LaEuPo₂ (P4/mmm, #123), sheared by +0.75% between the [001] and [100] axes
functional: HSEsol
calculated band-gap energy: 0.0 eV

LiCuInAlTe4 (I-4)
functional: BEEF-vdW
calculated band-gap energy: 1.1 eV

germanium ditelluride (Fdd2, #43), (001) plane strained biaxially by -1.5%
functional: GLLB-SC
calculated band-gap energy: 1.3 eV
lab value: GeTe2 (phase not stated): optical gap = 0.84 eV (film, annealed at 60 °C, partly crystallised, Tauc plot)

Y2ZrN3 (P-3m1), at 8 GPa
functional: MS-B86bl
calculated band-gap energy: 0.0 eV

KTlSe₂ (I4/mcm, #140)
functional: DD-r2SCANH
calculated band-gap energy: 2.2 eV

ZrNiSi₂ (P4mm, #99)
functional: LDA
calculated band-gap energy: 0.0 eV

TlScF6 (R-3), +1.2% uniaxial strain along [0001]
functional: M06-SX
calculated band-gap energy: 6.8 eV

ZrTiAg (P4/mmm)
functional: HSE06
calculated band-gap energy: 0.0 eV

Fr₃TeS (P6̄, #174)
functional: r2SCAN+rVV10
calculated band-gap energy: 1.9 eV

W₂CrSe₄Te₂ (P3m1, #156), uniaxial [0001] strain of -3.6%
functional: LDA+U
remark: not the ground state; doubtful
calculated band-gap energy: 0.6 eV

Sc2Ru4ZnGa (P4/mmm)
functional: HSE06
calculated band-gap energy: 0.0 eV

NaGaTe₂ (P3̄m1, #164), using the NaInTe₂ cell parameters
functional: r2SCAN+D3(BJ)
calculated band-gap energy: 0.3 eV

LaNiMnGe₂ (F222, #22)
functional: HSE06
calculated band-gap energy: 0.0 eV

SnGeO₃ (R3m, #160), using the ZnGeO₃ cell parameters
functional: HSE06
calculated band-gap energy: 1.4 eV

ordered AlAs₀.₄Sb₀.₆ (R3m, #160)
functional: HSE06
calculated band-gap energy: 1.1 eV

BaAlAs2O8 (P-3m1)
functional: r²SCAN
calculated band-gap energy: 0.0 eV